Simulation summary

Within r2SCAN+rVV10, a neutral Ag vacancy in La3AgSb2Te2 [I212121] is found to have a vacancy-induced Δμ_tot of 0.00 μB.

A (311)-oriented surface of Mg6TiO8 [Fm-3m, No. 225] was studied in r²SCAN (remark: on (311), C next to Mg, H to O), where its energy of dissociatively adsorbed CH4 with adjacent fragments, using the r²SCAN functional equals -0.36 eV.

Within r²SCAN, a (10-1)-oriented surface of AlIr2O6 [C2/m, No. 12] is found to have a surface formation energy of 1.64 J m-2.

Within HSE06, Li2HfSe3 [C2/m, No. 12] is found to have a calculated energy band gap of 2.02 eV.

RbGaPo2 [C2/c, No. 15] was studied in r²SCAN, where its shear modulus equals 6 GPa and its Young's modulus equals 17 GPa.

In2B3N3Se3 [P2] was studied in DD-r2SCANH with spin-orbit coupling, where its DD-r2SCANH minimum direct gap minus fundamental gap equals 0.00 eV.

Within r2SCAN+rVV10, KPaO3 [Pm-3m, No. 221] is found to have a magnetic moment of 0.00 μB/atom.

Measurements on SrO (Fm-3m) find a density of 5.009 g/cm³ (298 K). Within PBEsol, B1 strontia is found to have a density ρ of 5.12 g cm⁻³ and an energy relative to the most stable decomposition products of -774 meV/atom.

Within r2SCAN+D4, Zr2(OH)2C [R-3m, No. 166] is found to have a density ρ of 5.24 g cm⁻³ and a DOS(EF) of 0.19 per eV per atom.

Within r²SCAN, the H interstitial (H_i) in Y4RhPd15 [P4/mmm, No. 123] is found to have an E_bind (single H interstitial) of 0.52 eV, a volume occupied by a single inserted H atom of 1.8 Å^3 and a change in total magnetization of the cell upon insertion of one H atom of -0.40 μB.

Li2MgSe2 [P42/nmc, No. 137] was studied in r2SCAN+rVV10, where its incompressibility equals 41 GPa.

Ca2ScTaO6 [R3, No. 146] was studied in r²SCAN, where its E_f equals -3.49 eV per atom.

KHf8C2N8 [Pm, No. 6] (NM calculation) was studied in r²SCAN, where its cell volume per atom equals 14.1 Å^3/atom.

Within r2SCAN+U+rVV10, Cu(NO3)2 [Cmc21] is found to have a largest atom-resolved magnetic moment of 0.70 μB, a magnetisation μ0M of 0.00 T and an energetic preference for ferromagnetism over the lowest-lying alternative ordering of -13 meV per magnetic atom.

Within r²SCAN, Sc2Zr3Hg4B8 [R-3m, No. 166] is found to have a cell volume per atom of 13.8 Å^3/atom.

A substitutional Te impurity at the I site (Te_I) in CsZnI3 [Cmc21, No. 36] was studied in r2SCAN+rVV10, against HSE06's band edges, where its deepest defect transition level, from the nearer of the VBM and CBM equals 1.63 eV, its defect donor level below the conduction band edge equals 3.20 eV and its depth of the impurity acceptor level above the top of the valence band equals 1.63 eV.